crystal	space group	case	method	remark	result
MoHfN<sub>2</sub>	P-6m2	+1% equibiaxial strain in (0001)	PBE	-	V/N 11 Å³/atom
SrAl2TiO6	R32	-	SevenNet-l3i5 (machine-learned potential)	-	frequency of the lowest Γ-point optical mode (negative values denote imaginary frequencies) -316.5 cm⁻¹
ordered W<sub>0.5</sub>Mo<sub>0.5</sub>STe	P3m1	+1.5% equibiaxial strain in (0001)	HSE06@PBE	-	calculated energy band gap 0.8 eV
InSc<sub>5</sub>N<sub>6</sub>	P2/m	-	PBE	-	CBM effective mass 0.28 m_0
Hg<sub>5</sub>ZnP<sub>2</sub>BiAs	Amm2	-	LDA (VWN)	doubtful	electronic DOS in a window of about ±0.2 eV centered on the Fermi energy 0.176 states/eV per atom
ordered Sn<sub>0.25</sub>Si<sub>0.75</sub>O<sub>2</sub>	Cmmm	-	HSE06@PBE	-	calculated E<sub>g</sub> (direct) 5.390 eV
AlSc<sub>2</sub>BN<sub>4</sub>	Cm	-	MS2	-	calculated energy band gap 2.4 eV
Al<sub>3</sub>Ta<sub>3</sub>C<sub>5</sub>	P6<sub>3</sub>/mmc	-	SevenNet-0 (machine-learned potential)	-	formation energy from the elements -0.4 eV per atom